With r²SCAN, we obtain for LaThNi4 (F-43m) a magnetization M of 0.0 μ_B/atom.
With r2SCAN+D4, we obtain for chalcopyrite ZnGeAs2 (I-42d) a magnetization M of 0.0 μ_B/atom.